{"formula": "amorphous Si3N4 with 4.3 F and 4.3 NH per nm²", "case": "bis(cyclopentadienyl)ruthenium adsorbed, 1.16 nm² cell", "xc": "rev-vdW-DF2//r2SCAN+rVV10", "remark": "not checked against measurements; one patch of a glass that a learned potential made; the slab has a lower form", "energy change on adsorption of the intact molecule (negative if bound) [eV]": -0.59}
{"formula": "bare C54-TiSi2(001)", "case": "H2 adsorbed on a full inhibitor layer of butanethiol (bound by BuSH → C4H9S* + H*; 5.1 per nm²), 1.57 nm² cell", "xc": "r2SCAN+rVV10", "remark": "the slab has a lower form", "minimum adsorbate–surface H–H distance [angstrom]": 2.70, "sum of the Bader net atomic charges over the adsorbed molecule [e]": 0.00}
{"formula": "amorphous Al2O3 with 7.2 F per nm²", "case": "reaction Ru(tmm)(CO)3 → Ru(tmm)(CO)2* + CO (Ru(tmm)(CO)3 = tricarbonyl(trimethylenemethane)ruthenium) at a full inhibitor layer of (dimethylamino)trimethylsilane (bound by SiMe3(NMe2) → SiMe3(NMe2)*; 0.9 per nm²), 1.11 nm² cell, gas at 10 Pa", "xc": "transition-state theory on rev-vdW-DF2//r2SCAN+rVV10", "remark": "not checked against measurements; one patch of a glass that a learned potential made; the slab has a lower form; with estimated vibrations", "log10 of the net rate per site in s⁻¹ at 150 °C, ignoring competing reactions": -13.9, "log10 of the net rate per site in s⁻¹ at 250 °C, ignoring competing reactions": -11.2, "log10 of the net rate per site in s⁻¹ at 350 °C, ignoring competing reactions": -9.3}
{"formula": "clean (0001) facet of Co", "case": "reaction C4H9S* + H2 → BuSH + H* at a full inhibitor layer of butanethiol (bound by BuSH → C4H9S* + ½ H2; 6.1 per nm²), 1.47 nm² cell, gas at 10 Pa", "xc": "transition-state theory on r2SCAN+rVV10", "remark": "this method missed its lab check on layers' densities and losses", "activation energy from the local Arrhenius slope for gaseous product desorption at 250 °C [eV]": 1.11, "log₁₀ of the Arrhenius prefactor for desorption of the gaseous reaction product, in s⁻¹, at 250 °C": 18.7, "250 °C desorption rate constant of the gaseous product, as log10(k/s⁻¹)": 8.0}
{"formula": "clean (0001) facet of Ru", "case": "reaction Hf(NMe2)4 → C8H23HfN4* + H* (by C-H scission; Hf(NMe2)4 = tetrakis(dimethylamido)hafnium) at a full inhibitor layer of phenol (bound by phenol → C6H5O* + ½ H2; 2.5 per nm²), less one molecule per cell,, 1.57 nm² cell, gas at 10 Pa", "xc": "transition-state theory on r2SCAN+rVV10", "remark": "not checked against measurements; an unconfirmed saddle; with estimated vibrations", "Arrhenius activation energy of the reaction from the adsorbed state at 250 °C [eV]": 0.39, "log10 of the pre-exponential factor for the reaction from the adsorbed state in s⁻¹ at 250 °C": 8.6, "log10 of the rate constant from the adsorbed state in s⁻¹ at 250 °C": 4.9, "log10(k_−1/s⁻¹) for the reverse step at 250 °C": 4.0, "lg of the reactive collision probability at the surface at 250 °C": -4.3}
{"formula": "clean (111) facet of Cu", "case": "reaction Si(OH)(OtBu)3 → C12H27O4Si* + H* (by C-H scission; Si(OH)(OtBu)3 = tris(tert-butoxy)(hydroxy)silane), 1.48 nm² cell", "xc": "rev-vdW-DF2//r2SCAN+rVV10", "remark": "r2SCAN+rVV10 missed its lab check on barriers", "activation barrier relative to the adsorbed state [eV]": 1.55, "apparent barrier (transition state vs. separated reactants) [eV]": 0.61}
{"formula": "clean (110) facet of W", "case": "reaction Hf(NMe2)4 → C8H23HfN4* + H* (by C-H scission; Hf(NMe2)4 = tetrakis(dimethylamido)hafnium) at a full inhibitor layer of CF3C2H4SH (bound by CF3C2H4SH → C3H4SF3* + ½ H2; 6.1 per nm²), 1.48 nm² cell, gas at 10 Pa", "xc": "transition-state theory on r2SCAN+rVV10", "remark": "not checked against measurements; from a constrained structure, not a true saddle; with estimated vibrations", "Arrhenius activation energy of the reaction from the adsorbed state at 250 °C [eV]": 7.63, "log10 of the pre-exponential factor for the reaction from the adsorbed state in s⁻¹ at 250 °C": 8.5, "log10 of the rate constant from the adsorbed state in s⁻¹ at 250 °C": -65.0, "lg of the reactive collision probability at the surface at 250 °C": -79.3}
{"formula": "hydroxylated rutile SnO2(110), with 4.7 terminal OH and 4.7 bridging OH per nm²", "case": "reaction O-H* + HfCp(NMe2)3 → O-Hf(NMe2)3* + CpH (with further changes of bonds; HfCp(NMe2)3 = (cyclopentadienyl)tris(dimethylamido)hafnium), 1.29 nm² cell, gas at 10 Pa", "xc": "transition-state theory on HSE06-D3(BJ)//r2SCAN+rVV10", "remark": "r2SCAN+rVV10 missed its lab check on sticking probabilities; a higher saddle may lie on the way; a lower path may exist; an electron probably moves on adsorption; other bonds change too; sensitive to the slab's thickness; with estimated vibrations", "log10 of the net rate per site in s⁻¹ at 150 °C, ignoring competing reactions": -6.1, "log10 of the net rate per site in s⁻¹ at 250 °C, ignoring competing reactions": -5.8, "log10 of the net rate per site in s⁻¹ at 350 °C, ignoring competing reactions": -5.6, "log10 of the net rate per site in s⁻¹ at 450 °C, ignoring competing reactions": -5.4}